* Pt2AgZn (space group R-3m): r2SCAN meta-GGA average interband dielectric loss factor ε″ over the 800–2500 nm band 17
* Sr3In4Bi4 (space group Immm): r2SCAN+rVV10 average interband dielectric loss factor ε″ over the 800–2500 nm band 29
* W2GaSi3 (space group P4mm): r2SCAN meta-GGA average interband dielectric loss factor ε″ over the 800–2500 nm band 13
* LaCuAl (space group Pnma): r2SCAN meta-GGA average interband dielectric loss factor ε″ over the 800–2500 nm band 35
* BaMgCu2Si2 (space group P-3m1): r2SCAN meta-GGA average interband dielectric loss factor ε″ over the 800–2500 nm band 14
* AmAgZnP2 (space group P3m1): r2SCAN meta-GGA average interband dielectric loss factor ε″ over the 800–2500 nm band 7.2
* Sc2MgTiN (space group P4/mmm): r2SCAN meta-GGA average interband dielectric loss factor ε″ over the 800–2500 nm band 20
* Zr2CuAu3Al2 (space group P3m1): r2SCAN meta-GGA average interband dielectric loss factor ε″ over the 800–2500 nm band 22
* Hf6BP2 (space group P-62m): r2SCAN meta-GGA average interband dielectric loss factor ε″ over the 800–2500 nm band 28
* Mg4Ga2N (space group I41/amd): r2SCAN meta-GGA average interband dielectric loss factor ε″ over the 800–2500 nm band 16
* Sc2HfIr5B2 (space group P4/mbm): r2SCAN meta-GGA average interband dielectric loss factor ε″ over the 800–2500 nm band 19
* PtAu (space group R-3m): r2SCAN meta-GGA average interband dielectric loss factor ε″ over the 800–2500 nm band 35
* Y2TiIr4Ge3 (space group P-4m2): r2SCAN meta-GGA average interband dielectric loss factor ε″ over the 800–2500 nm band 26
* La7GeBi2N2 (space group I4/mmm): r2SCAN+rVV10 average interband dielectric loss factor ε″ over the 800–2500 nm band 18
* Sc2NbNi9 (space group P4/mmm): r2SCAN meta-GGA average interband dielectric loss factor ε″ over the 800–2500 nm band 27
* FeRh4Zn2In (space group P4/mmm): r2SCAN meta-GGA average interband dielectric loss factor ε″ over the 800–2500 nm band 26